DFT results

Calculations on SrAgO2 (P4/mmm) with r²SCAN yield an Ag 4d contribution to N(EF) in states per eV per Ag atom of 0.23, a Sr 4d contribution to N(EF) in states per eV per Sr atom of 0.008 and an O 2p contribution to N(EF) in states per eV per O atom of 0.14.

With r²SCAN+rVV10, we obtain for CuZnSn2As4 (I-4) a Cu 3d contribution to N(EF) in states per eV per Cu atom of 0.41, a Zn 3d contribution to N(EF) in states per eV per Zn atom of 0.025, a Sn 5s contribution to N(EF) in states per eV per Sn atom of 0.010, a Sn 5p contribution to N(EF) in states per eV per Sn atom of 0.094, an As 4s contribution to N(EF) in states per eV per As atom of 0.017 and an As 4p contribution to N(EF) in states per eV per As atom of 0.46.